Simulation summary

Sr₂CaPt₆PdB₂ in C2/m, monoclinic by HSEsol => density of states within about 0.4 eV of the Fermi energy 0.175 states/eV per atom